Computed values

SrIr<sub>2</sub>Ge<sub>2</sub>(1 0 0) slab (I4/mmm), 8.4 Å film | HISS (remark: doubtful: it includes the strain energy of another functional's geometry) | E<sub>surf</sub> 1.50 J m⁻²
Ta<sub>2</sub>WMo<sub>8</sub>(0 0 1) slab (C2/m), 13.6 Å film | DFT (PBEsol) | E<sub>surf</sub> 3.63 J m⁻²
Y<sub>6</sub>AuAg<sub>5</sub>(0 0 1) slab (P2/m), 7.6 Å film | BEEF-vdW (remark: doubtful: it includes the strain energy of another functional's geometry) | E<sub>surf</sub> 1.07 J m⁻²
CaLaZn(1 1 0) slab (I4mm), 12.7 Å film | SG4 (remark: doubtful: it includes the strain energy of another functional's geometry) | E<sub>surf</sub> 0.78 J m⁻²
ZrNb<sub>3</sub>C<sub>3</sub>(11-20) slab (R3m), 7.9 Å film | DFT (PBEsol) | E<sub>surf</sub> 3.13 J m⁻²
Ta<sub>6</sub>CrRu(1 0 0) slab (I4/mmm), 11.2 Å film | MACE-MPA-0 (machine-learned potential) | E<sub>surf</sub> 2.42 J m⁻²
rock-salt lead(II) sulfide(1 1 0) slab, 12.5 Å film | DFT-LDA (remark: doubtful: it includes the strain energy of another functional's geometry) | E<sub>surf</sub> 0.50 J m⁻²
Rh<sub>5</sub>Sn(0 1 0) slab (C2/m), 3.9 Å film | PET-OMat-S (machine-learned potential) | E<sub>surf</sub> 1.90 J m⁻²
ScSbO4 (P21/c), (001) surface, 7.9 Å film | MACE-MPA-0 (machine-learned potential) | E<sub>surf</sub> 1.30 J m⁻²
Pb<sub>4</sub>SnSe<sub>2</sub>Te<sub>3</sub>(0 1 0) slab (Cm), 4.4 Å film | DFT (PBEsol) | E<sub>surf</sub> 0.26 J m⁻²
Ru<sub>2</sub>PtNiAl<sub>4</sub>(11-20) slab (R-3m), 8.4 Å film | DFT (PBEsol) | E<sub>surf</sub> 2.04 J m⁻²
Ta<sub>2</sub>Ge(1 0 1) slab (I4/mcm), 10.0 Å film | r²SCAN+D3(BJ) | E<sub>surf</sub> 2.65 J m⁻²
Sr2CuGaO3S (P4/nmm), (100) surface, 5.8 Å film | r²SCAN+D4 (remark: doubtful: it includes the strain energy of another functional's geometry) | E<sub>surf</sub> 1.14 J m⁻²
Cs2BeO2 (C2/m), (010) surface, 11.7 Å film | MACE-MPA-0 (machine-learned potential) | E<sub>surf</sub> 0.14 J m⁻²
Cs<sub>2</sub>TlVSe<sub>4</sub>(1 0 0) slab (I-42m), 12.7 Å film | DFT (PBEsol) | E<sub>surf</sub> 0.16 J m⁻²
Rb<sub>2</sub>ZnGe(0 1 0) slab (Cmcm), 15.7 Å film | r2SCAN meta-GGA | E<sub>surf</sub> 0.45 J m⁻²
Mg<sub>6</sub>AgAl(1 0 0) slab (I4/mmm), 8.9 Å film | HSE06 hybrid DFT (remark: doubtful: it includes the strain energy of another functional's geometry) | E<sub>surf</sub> 0.76 J m⁻²
B<sub>3</sub>P<sub>2</sub>As(11-20) slab (P3m1), 4.9 Å film | HSE06 hybrid DFT (remark: doubtful: it includes the strain energy of another functional's geometry) | E<sub>surf</sub> 1.97 J m⁻²
LaSc2Ga2 (I4/mmm), (100) surface, 6.6 Å film | DFT (PBEsol) | E<sub>surf</sub> 1.35 J m⁻²
IrPdZnSn(1 0 0) slab (I-4m2), 6.2 Å film | SevenNet-0 (machine-learned potential) | E<sub>surf</sub> 0.90 J m⁻²
AuCu<sub>2</sub>(1 1 0) slab (I4/mmm), 10.8 Å film | r²SCAN+SOC (remark: doubtful: it includes the strain energy of another functional's geometry) | E<sub>surf</sub> 1.25 J m⁻²
MgPb2Sn2S5 (R3m), (11-20) surface, 8.0 Å film | r²SCAN+SOC (remark: doubtful: it includes the strain energy of another functional's geometry) | E<sub>surf</sub> 0.14 J m⁻²
orthorhombic yttrium nickelate(0 0 1) slab, 10.3 Å film | CHGNet 0.3.0 (machine-learned potential) | E<sub>surf</sub> 0.95 J m⁻²
Al2BAs3 (Imm2), (010) surface, 11.4 Å film | r2SCAN meta-GGA | E<sub>surf</sub> 1.08 J m⁻²